First-principles data

formula; space group; case; measured; theory; result
GeSi₃; R3m, No. 160; under biaxial strain of +1.5% in the (0001) plane; -; DFT-LDA; volume 21 Å³/atom
titanium nitride TiN; Fm3̄m, No. 225; cell parameters taken from ZrN; unstrained TiN (B1, Fm-3m): Debye temperature = 636 K (calorimetric, computed per mole of metal atoms, not per mole of all atoms, low-temperature specific heat); MACE-MPA-0 (machine-learned potential); "longitudinal speed of sound in a polycrystal 6.470 km/s; transverse speed of sound in a polycrystal 3.849 km/s; elastic Debye temperature 550.5 K"
In₂ClBr; Amm2, No. 38; -; -; DFT (PBEsol); volume 29 Å³/atom
barium gold vanadium oxide Ba₄AuVO₆; Cmcm, No. 63; -; -; PBE+U; largest spin moment on one atom 1.740 μB